Calculated properties

At the r2SCAN level, Fe$_{3}$Lu (R$\bar{3}$m, no. 166) shows a self-consistent r2SCAN anisotropy field of -3.2 T, a dimensionless magnetic hardness calculated self-consistently with r²SCAN of 0.00, a theoretical limit of the maximum energy product (self-consistent r2SCAN) of 0 kJ/m³ and a r2SCAN saturation magnetization μ_0M_s of 1.27 T.
At the PBEsol level, CrTiGe (P$\bar{6}$2m, no. 189) shows a shear elastic modulus of 81 GPa and a Young's modulus E of 209 GPa.